First-principles data

formula	case	theory	remark	result
gaseous disilazane	-	binary-encounter-Bethe (BEB) theory on Hartree-Fock orbitals with an ωB97M-V threshold	not checked against measurements	70 eV total electron ionisation (EI) cross-section 10.4 Å²; 100 eV total electron ionisation (EI) cross-section 9.89 Å²; 200 eV total electron ionisation (EI) cross-section 7.53 Å²; 500 eV total electron ionisation (EI) cross-section 4.27 Å²; 1000 eV total electron ionisation (EI) cross-section 2.55 Å²
non-crystalline In-Ga oxide of metal composition In:Ga = 1:2	O atom (bonded to 1 In and 2 Ga; 3.36 Å from the defect) at interstitial H (charge +1; as a hydroxyl; nearest metals Ga at 2.5 Å, Ga at 2.6 Å, In at 2.7 Å, Ga at 2.7 Å and In at 2.9 Å)	LAK on r²SCAN geometries	such values missed their lab check; a learned potential made the glass; includes a lasting rearrangement of the glass	nuclear quadrupole coupling constant C_Q of ¹⁷O 5.00 MHz